Computed values

## Sn2WCrS8 (#25)
r²SCAN results
remark: doubtful: the cells may differ in a second way, such as a distortion that only some of them made, so their differences needn't come from the stated change
electronic density of states near the Fermi level (within about 0.4 eV): 0.357 states/eV per atom

## Ge3BiGaTe6 (#160)
rev-vdW-DF2 results
remark: doubtful: the average over energy may be far from the value at the Fermi level itself, and can even change the other way
electronic density of states near the Fermi level (within about 0.4 eV): 0.367 states/eV per atom

## IrCo2CuAl2 (P-4m2)
GGA-PBEsol results
electronic density of states near the Fermi level (within about 0.4 eV): 0.988 states/eV per atom
spin polarization P close to the Fermi level: -59.64 %
maximum site-projected spin moment: 1.650 μ_B

## ordered NbW0.5Mo0.5Se4 (#25), under uniaxial strain of -2.25% in the [001] direction, other dimensions fixed
GFN1-xTB (tight binding) results
electronic density of states near the Fermi level (within about 0.4 eV): 0.572 states/eV per atom
E_strained − E_unstrained: 3.791 meV per atom
σ (uniaxial, tension positive): -2.758 GPa

## Ta2AsP (P-6m2), P-6m2 order with 62% unlike pairs
GGA-PBE results
electronic density of states near the Fermi level (within about 0.4 eV): 0.188 states/eV per atom
energy difference ΔE with respect to the P-6m2 arrangement having 25% dissimilar-atom pairs: 15.54 meV per atom

## HfTaMoC3 (#164)
WC results
electronic density of states near the Fermi level (within about 0.4 eV): 0.356 states/eV per atom

## NbSi6C7 (#160), ε_biax = +2% in the (0001) plane
GFN1-xTB (tight binding) results
electronic density of states near the Fermi level (within about 0.4 eV): 0.239 states/eV per atom

## Ta5N6 (#193)
rev-vdW-DF2 results
remark: doubtful
electronic density of states near the Fermi level (within about 0.4 eV): 0.276 states/eV per atom

## RbC8 (Fddd)
revPBE+D3(BJ) results
remark: doubtful
electronic density of states near the Fermi level (within about 0.4 eV): 0.184 states/eV per atom

## Si3CGe2 (#8), ε_biax = +2% in the (010) plane
DFT-LDA results
electronic density of states near the Fermi level (within about 0.4 eV): 0.172 states/eV per atom

## ordered Ta0.75Nb0.25S1.75Se0.25 (#156), ε_biax = -1.5% in the (0001) plane
r²SCAN+SOC results
remark: doubtful
electronic density of states near the Fermi level (within about 0.4 eV): 0.602 states/eV per atom

## LiNbS2 (#187), ε_biax = -1.5% in the (0001) plane
GGA-PBEsol results
electronic density of states near the Fermi level (within about 0.4 eV): 0.326 states/eV per atom
E_strained − E_unstrained: 4.303 meV per atom
average in-plane normal stress (+ tensile, − compressive): -2.788 GPa